Compound; Space group; System; Method; Wavenumber below which vibrational modes carry 50% of the heat current [cm^-1]; Wavenumber below which vibrational modes carry 90% of the heat current [cm^-1]
NaTa3O8; Ibam; at 300 K; r²SCAN; 81; 474
YHfSbO6; P-31c, #163; calculated at 300 K; r²SCAN; 61; 172